First-principles data

Crystal	Space group	System	Theory	Remark	Valence band maximum below the vacuum level [eV]
(0001) trigonal Zn5I2O12 surface	P312	-	r2SCAN meta-GGA	-	6.99
Ag2HgGeTe4	Pmn21	(110) surface	r2SCAN+rVV10	-	4.96
(10-10) hexagonal Ca2TeSe surface	P6_3/mmc	-	r2SCAN+rVV10	-	4.93
(201) monoclinic Sr2CdS3 surface	P2/m	-	r2SCAN+rVV10	-	4.86
(0001) rhombohedral TmAg3Cl6 surface	R-3	-	r2SCAN meta-GGA	4f levels left out	7.13
(010) orthorhombic RaMgF4 surface	Cmcm	-	r2SCAN+rVV10	-	8.64
(100) triclinic BeAl2SiO6 surface	P-1	-	r2SCAN meta-GGA	-	7.15
(201) monoclinic LiCaAlN2 surface	P2/m	-	r2SCAN meta-GGA	-	2.90